First-principles data

N,N'-dimethylacetamidinate adlayer on the (10-15) surface of ruthenium, 1.69 nm² cell, Me-amd: N,N'-dimethylacetamidinate by rev-vdW-DF2 -> work function of the adsorbate-covered surface at 0.6 per nm² 4.16 eV, layer-averaged Bader charge of the adsorbates at a surface density of 0.6 nm⁻² -0.31 e, work function of the adsorbate-covered surface at 1.2 per nm² 3.67 eV, layer-averaged Bader charge of the adsorbates at a surface density of 1.2 nm⁻² -0.35 e, work function of the adsorbate-covered surface at 1.8 per nm² 3.34 eV, layer-averaged Bader charge of the adsorbates at a surface density of 1.8 nm⁻² -0.40 e
orthorhombic nickel monosilicide in Pnma, freestanding 0.67-nm-thick (010)-oriented thin film, number of atomic layers N = 4 by PBEsol on rescaled r²SCAN geometries (remark: this method missed its lab check on elements' work functions) -> Φ 4.84 eV
tetragonal molybdenum disilicide in I4/mmm, freestanding 1.17-nm-thick (001)-oriented thin film, slab of 9 atomic layers cleaved to leave Si 1.29 Å above the underlying Mo plane on each face, upper face carrying an ordered array of 9.7 F adatoms per nm² by RPBE on rescaled r²SCAN geometries (remark: this method missed its lab check on elements' work functions) -> mean work function φ (upper and lower surfaces) 5.39 eV
cubic copper in Fm-3m, freestanding 2.32-nm-thick (100)-oriented thin film, number of atomic layers N = 13 by DFT (r2SCAN) (remark: this method missed its lab check on elements' work functions) -> Φ 4.53 eV
adlayer of Cl* on ScSi(010) (Sc/Si termination, c < a < b), 1.16 nm² of surface per periodic cell by rev-vdW-DF2 (remark: the program warned about an electronic state) -> work function of the adsorbate-covered surface at 0.9 per nm² 3.40 eV, layer-averaged Bader charge of the adsorbates at a surface density of 0.9 nm⁻² -0.77 e, work function of the adsorbate-covered surface at 3.4 per nm² 4.55 eV, layer-averaged Bader charge of the adsorbates at a surface density of 3.4 nm⁻² -0.72 e, work function of the adsorbate-covered surface at 5.2 per nm² 5.29 eV, layer-averaged Bader charge of the adsorbates at a surface density of 5.2 nm⁻² -0.70 e
hexagonal niobium disilicide in P6₂22, isolated [0001] wire in vacuum, 0.65 nm in diameter,, modeled as a periodic Nb₅Si₁₀ cell of 15 atoms by RPBE on rescaled r²SCAN geometries (remark: this method missed its lab check on elements' work functions; partly reconstructed from the ideal cut) -> Φ 4.42 eV
Mo(321) surface with a cyclopentadienyl adlayer, 1.11 nm² of surface per periodic cell by rev-vdW-DF2 -> work function of the adsorbate-covered surface at 3.6 per nm² 3.34 eV, layer-averaged Bader charge of the adsorbates at a surface density of 3.6 nm⁻² -0.87 e
cubic cobalt monosilicide in P2₁3, freestanding 0.44-nm-thick (100)-oriented thin film, 8-atomic-layer slab, Co/Si termination on both sides, each cut 1.32 Å above the adjacent Co/Si layer by RPBE on rescaled r²SCAN geometries (remark: this method missed its lab check on elements' work functions) -> Φ 4.63 eV
epitaxial Rh strained to the in-plane lattice of Al(100), 1-ML overlayer by r²SCAN+rVV10 -> surface work function 4.67 eV, minimum first-layer–substrate Al distance 2.44 Å, magnitude of the topmost atomic layer's Hirshfeld magnetic moment per atom (spin only) 0.00 μB, ε_d − E_F (top layer) -1.56 eV
Cl-covered W(110) surface (atomic Cl adlayer), 1.14 nm² of surface per periodic cell by rev-vdW-DF2 -> work function of the adsorbate-covered surface at 0.9 per nm² 4.91 eV, layer-averaged Bader charge of the adsorbates at a surface density of 0.9 nm⁻² -0.59 e, work function of the adsorbate-covered surface at 3.5 per nm² 4.61 eV, layer-averaged Bader charge of the adsorbates at a surface density of 3.5 nm⁻² -0.60 e, work function of the adsorbate-covered surface at 5.3 per nm² 4.49 eV, layer-averaged Bader charge of the adsorbates at a surface density of 5.3 nm⁻² -0.59 e
pseudomorphic Fe on Cu(110), 2 monolayers by r²SCAN+rVV10 -> surface work function 3.92 eV, minimum first-layer–substrate Cu distance 2.57 Å, average Bader charge of the first-layer atoms 0.11 e, magnitude of the topmost atomic layer's Hirshfeld magnetic moment per atom (spin only) 3.16 μB, ε_d − E_F (top layer) -1.43 eV
NH₂ adlayer on the Ir(111) surface, 1.03 nm² of surface per periodic cell by rev-vdW-DF2 -> work function of the adsorbate-covered surface at 1.0 per nm² 5.16 eV, layer-averaged Bader charge of the adsorbates at a surface density of 1.0 nm⁻² -0.20 e, work function of the adsorbate-covered surface at 3.9 per nm² 3.71 eV, layer-averaged Bader charge of the adsorbates at a surface density of 3.9 nm⁻² -0.24 e, work function of the adsorbate-covered surface at 5.8 per nm² 3.11 eV, layer-averaged Bader charge of the adsorbates at a surface density of 5.8 nm⁻² -0.29 e
Rh in Fm-3m, free-standing 0.67 nm thick (110) film, 5 atomic layers, with 9.8 N atoms/nm² adsorbed in an ordered layer on the top face by DFT (r2SCAN) (remark: this method missed its lab check on elements' work functions; magnetic here, unlike the bulk, perhaps spuriously) -> mean work function φ (upper and lower surfaces) 4.66 eV
orthorhombic platinum silicide in Pnma, isolated [010] wire in vacuum, 1.03 nm in diameter,, modeled as a periodic Pt₁₀Si₁₀ cell of 20 atoms by DFT (r2SCAN) (remark: this method missed its lab check on elements' work functions) -> Φ 4.83 eV
adsorbate layer of NH on NiAl(100) with Al termination, 1.0 nm² of surface per periodic cell by rev-vdW-DF2 (remark: the surface itself rearranges; lies above a mixture of thinner and denser layers in rev-vdW-DF2; may be far too high, as forms that rebuild the surface were set aside) -> work function of the adsorbate-covered surface at 10.0 per nm² 2.63 eV, layer-averaged Bader charge of the adsorbates at a surface density of 10.0 nm⁻² -1.63 e
adsorbate layer of CH₃O on TaSi₂(10-12) with Si termination, 1.53 nm² of surface per periodic cell by rev-vdW-DF2 -> work function of the adsorbate-covered surface at 5.2 per nm² 3.34 eV, layer-averaged Bader charge of the adsorbates at a surface density of 5.2 nm⁻² -0.82 e, work function of the adsorbate-covered surface at 6.5 per nm² 3.16 eV, layer-averaged Bader charge of the adsorbates at a surface density of 6.5 nm⁻² -0.82 e
epitaxial Ir strained to the in-plane lattice of Ag(111), 2 monolayers by r²SCAN+rVV10 -> surface work function 5.59 eV, minimum first-layer–substrate Ag distance 2.85 Å, average Bader charge of the first-layer atoms -0.02 e, magnitude of the topmost atomic layer's Hirshfeld magnetic moment per atom (spin only) 0.00 μB, ε_d − E_F (top layer) -2.12 eV
adlayer of atomic N on N-terminated ε-TaN(10-11), 1.12 nm² of surface per periodic cell by rev-vdW-DF2 (remark: lies above a mixture of thinner and denser layers in rev-vdW-DF2) -> work function of the adsorbate-covered surface at 5.4 per nm² 5.48 eV, layer-averaged Bader charge of the adsorbates at a surface density of 5.4 nm⁻² -1.28 e
CH₃C adlayer on the Ni(111) surface, 0.85 nm² of surface per periodic cell by rev-vdW-DF2 (remark: a forced packing, past saturation) -> work function of the adsorbate-covered surface at 11.8 per nm² 2.90 eV, layer-averaged Bader charge of the adsorbates at a surface density of 11.8 nm⁻² -0.34 e, work function of the adsorbate-covered surface at 13.0 per nm² 2.88 eV, layer-averaged Bader charge of the adsorbates at a surface density of 13.0 nm⁻² -0.33 e
initially bare Pt(111), after adsorbing 7.5 H per nm², 0.80 nm² cell by r²SCAN+rVV10 (remark: r2SCAN+rVV10's magnetism here may be an artefact; this method missed its lab check on level shifts) -> surface work function 5.54 eV, work function change relative to the unmodified surface -0.26 eV
SiH* adlayer on C49-TiSi₂(021) (Si termination, a < c < b), 1.36 nm² of surface per periodic cell by rev-vdW-DF2 (remark: the surface itself rearranges) -> work function of the adsorbate-covered surface at 11.1 per nm² 4.58 eV, layer-averaged Bader charge of the adsorbates at a surface density of 11.1 nm⁻² -0.10 e
cubic cobalt disilicide in Fm-3m, isolated [110] wire in vacuum, 0.62 nm in diameter,, modeled as a periodic Co₃Si₆ cell of 9 atoms by RPBE on rescaled r²SCAN geometries (remark: this method missed its lab check on elements' work functions) -> Φ 4.44 eV
cubic scandium trialuminide in Pm-3m, isolated [111] wire in vacuum, 1.68 nm in diameter,, modeled as a periodic Al₆₉Sc₂₃ cell of 92 atoms by RPBE on rescaled r²SCAN geometries (remark: this method missed its lab check on elements' work functions) -> Φ 3.73 eV
pseudomorphically strained Ag thin film on an adsorbate-free ZrN(100) substrate, 3 monolayers by r²SCAN+rVV10 -> surface work function 4.14 eV, minimum first-layer–substrate N distance 2.35 Å, average Bader charge of the first-layer atoms -0.16 e, magnitude of the topmost atomic layer's Hirshfeld magnetic moment per atom (spin only) 0.00 μB, ε_d − E_F (top layer) -4.18 eV
CH adlayer on Si-terminated MnP-type RhSi(011) (b < a < c), 1.58 nm² of surface per periodic cell by rev-vdW-DF2 (remark: the surface itself rearranges) -> work function of the adsorbate-covered surface at 12.0 per nm² 4.22 eV, layer-averaged Bader charge of the adsorbates at a surface density of 12.0 nm⁻² -1.26 e, work function of the adsorbate-covered surface at 12.6 per nm² 4.14 eV, layer-averaged Bader charge of the adsorbates at a surface density of 12.6 nm⁻² -1.21 e
adsorbate layer of CH₃O on NiSi₂(111) with Si termination, 1.15 nm² of surface per periodic cell by rev-vdW-DF2 -> work function of the adsorbate-covered surface at 0.9 per nm² 4.56 eV, layer-averaged Bader charge of the adsorbates at a surface density of 0.9 nm⁻² -0.80 e, work function of the adsorbate-covered surface at 2.6 per nm² 4.31 eV, layer-averaged Bader charge of the adsorbates at a surface density of 2.6 nm⁻² -0.80 e, work function of the adsorbate-covered surface at 4.3 per nm² 4.16 eV, layer-averaged Bader charge of the adsorbates at a surface density of 4.3 nm⁻² -0.80 e
atomic H adlayer on Si-terminated Mo₅Si₃(110), 1.01 nm² of surface per periodic cell by rev-vdW-DF2 -> work function of the adsorbate-covered surface at 23.9 per nm² 4.53 eV, layer-averaged Bader charge of the adsorbates at a surface density of 23.9 nm⁻² -0.41 e
CH₃C(ads) on tetragonal WSi₂(112), Si termination, 1.24 nm² of surface per periodic cell by rev-vdW-DF2 -> work function of the adsorbate-covered surface at 0.8 per nm² 4.43 eV, layer-averaged Bader charge of the adsorbates at a surface density of 0.8 nm⁻² -1.61 e, work function of the adsorbate-covered surface at 3.2 per nm² 4.06 eV, layer-averaged Bader charge of the adsorbates at a surface density of 3.2 nm⁻² -1.65 e, work function of the adsorbate-covered surface at 4.8 per nm² 3.96 eV, layer-averaged Bader charge of the adsorbates at a surface density of 4.8 nm⁻² -1.67 e
adsorbate layer of OH on RuAl(100) with Al termination, 1.07 nm² of surface per periodic cell by rev-vdW-DF2 (remark: the surface itself rearranges) -> work function of the adsorbate-covered surface at 9.3 per nm² 4.57 eV, layer-averaged Bader charge of the adsorbates at a surface density of 9.3 nm⁻² -0.87 e, work function of the adsorbate-covered surface at 11.2 per nm² 4.40 eV, layer-averaged Bader charge of the adsorbates at a surface density of 11.2 nm⁻² -0.87 e, work function of the adsorbate-covered surface at 13.0 per nm² 3.80 eV, layer-averaged Bader charge of the adsorbates at a surface density of 13.0 nm⁻² -0.87 e
adsorbed layer of oxygen atoms on the Si termination of TiSi(210) (lattice constants a > c > b), 0.97 nm² of surface per periodic cell by rev-vdW-DF2 (remark: the surface itself rearranges; at best metastable in rev-vdW-DF2; may be far too high, as forms that rebuild the surface were set aside) -> work function of the adsorbate-covered surface at 19.5 per nm² 4.92 eV, layer-averaged Bader charge of the adsorbates at a surface density of 19.5 nm⁻² -1.42 e
cubic titanium mononitride in Fm-3m, freestanding 0.64-nm-thick (100)-oriented thin film, thickness: 3 atomic layers, adsorbate: O (ordered, top side only), coverage: 5.6 atoms/nm² by RPBE on rescaled r²SCAN geometries (remark: this method missed its lab check on elements' work functions; partly reconstructed from the ideal cut) -> mean work function φ (upper and lower surfaces) 4.76 eV
an adlayer of CO on Si-terminated IrSi(011) (axes b < a < c), 1.57 nm² cell by rev-vdW-DF2 (remark: lies above a mixture of thinner and denser layers in rev-vdW-DF2) -> work function of the adsorbate-covered surface at 6.4 per nm² 5.33 eV, layer-averaged Bader charge of the adsorbates at a surface density of 6.4 nm⁻² -0.22 e, work function of the adsorbate-covered surface at 7.6 per nm² 5.26 eV, layer-averaged Bader charge of the adsorbates at a surface density of 7.6 nm⁻² -0.26 e